DFT results

rev-vdW-DF2 run on Ti(CH3NCH2)(N(CH3)2)Cl2 on the TiN(100) surface terminated by both N and Ti finished: longest Ti-N bond length in the adsorbate = 2.15 Å, longest C-N bond length in the adsorbate = 1.47 Å, longest Ti-Cl bond length in the adsorbate = 2.51 Å